Computed values

Q: What does DFT-r2SCAN give for Mo$_{3}$CrB$_{4}$ (space group Imm2, No. 44)?
A: The main component V$_{zz}$ of the EFG tensor at Cr is -2.10 ×10²¹ V/m², the Cr quadrupolar asymmetry parameter η$_{Q}$ is 0.43, the magnitude of e²qQ/h at the Cr site is 7.61 MHz and the highest-frequency Cr NQR line is 3.92 MHz.